First-principles data

vacancy-compensated In-doped Pca2₁ HfO2, In on 6.25% of cation sites and vacancies on 1.56% of O sites, (001) growth plane, +2% biaxial strain, disorder represented by a single quasi-random Hf30In2O63 supercell | r2SCAN (remark: not checked against measurements) | lattice constant a 5.353 Å | lattice parameter b 5.140 Å | lattice constant c 5.022 Å
zb-Al0.83Sc0.17N:Gd with Gd on 2.08% of cation sites, 0 GPa, Al39Sc8GdN48 quasirandom supercell, single configuration | r2SCAN (remark: not checked against measurements) | lattice constant a 4.474 Å
CuAuSn [I4/mmm] | r2SCAN | a 4.1184 Å | lattice parameter c 12.7925 Å
oxygen-deficient Al-doped rutile TiO2 (2 Ti-site Al and 1 O vacancy in 8 f.u.), RuO2-clamped (110) epitaxial film, most stable arrangement identified, space group Cm, ideal rutile axis convention with a ≤ b | r2SCAN+rVV10 (remark: not checked against measurements) | a 4.462 Å | b 4.462 Å | lattice parameter c 3.106 Å | formula-unit volume 30.91 Å^3 | largest deviation of α, β or γ from 90° 1.6 degrees